According to r2SCAN+D4, brannerite-type cadmium metavanadate has a computed lowest direct bandgap of 2.59 eV.
At the r2SCAN+U level, cubic ZnMnIn4O8 [F-43m, #216] shows a computed Eg of 1.17 eV.
At the Boltzmann equation in the hybrid HSE06, with O's mass set to 4 level, bunsenite (nickel oxide) (temperature: 300, mass of: O, mass: 4.0) (remark: without scattering by spins) shows a direction-averaged lattice thermal conductivity κ_lat at 300 K from the HSE06 phonon BTE with one element's atomic mass altered of 84.67 W m⁻¹ K⁻¹, a lattice thermal conductivity along the most conductive direction at 300 K from the Boltzmann transport equation (HSE06, atomic mass of one element changed) of 84.67 W m⁻¹ K⁻¹, a lattice thermal conductivity along the least conductive direction at 300 K (BTE, HSE06, atomic mass of one element changed) of 84.67 W m⁻¹ K⁻¹, a phonon thermal conductivity anisotropy (highest/lowest direction) at 300 K from the Boltzmann equation in HSE06, with mass substitution on one element of 1.00, a HSE06-BTE mean phonon thermal conductivity κph at 300 K with no isotope disorder and the mass of one element substituted of 114.84 W m⁻¹ K⁻¹ and a κL along a at 300 K (HSE06 BTE, one element's mass changed) of 84.67 W m⁻¹ K⁻¹.
At the Meep, on r2SCAN+rVV10 with the gap of HSE06 level, orthorhombic Rb2NaIn3Te6 [Ibam, #72] shows a wire-grid polarisation extinction ratio for 248 nm light of 60.6 dB and a pass-axis transmittance of the wire grid at 248 nm of 41 %.
At the r²SCAN level, the (11-26) surface plane of rhombohedral PZT 75/25 (Pb4Zr3TiO12) [R3m, #160] (remark: perhaps lowered by a distortion) shows a surface energy σ of 1.03 J/m^2.
According to r2SCAN+rVV10, monoclinic Cs3GeTe3 [C2/c, #15] has a crystallographic density Dx of 4.65 g/cm3, a decomposition energy (negative if stable) of -66 meV atom⁻¹ and an atomisation energy per atom of 3.00 eV per atom.
According to r2SCAN+rVV10, a rhombohedral SnSb2Te4(0001) slab [R-3m, #166] has an E_vac − E_VBM of 5.07 eV.
According to r²SCAN, β-yttrium fluoride has a computed lowest direct bandgap of 8.67 eV.